First-principles data

compound & space group & system & functional & computed E$_{g}$ [eV] \\
\hline
monoclinic TiV$_{5}$ & C2/m, monoclinic & (110) slab, film thickness 10.9 Å & DFT (r2SCAN) & 0.0 \\
double perovskite Cs$_{2}$AgAuCl$_{6}$ & I4/mmm, tetragonal & - & DFT-PBEsol & 0.5 \\
HfAl & - & (110) film, about 12 Å thick, with Ti for the outermost Hf & DFT-PBEsol & 0.0 \\
monoclinic BaSrPtO$_{3}$ & C2/m, monoclinic & (100) slab, film thickness 19.4 Å & DFT (r2SCAN) & 0.9 \\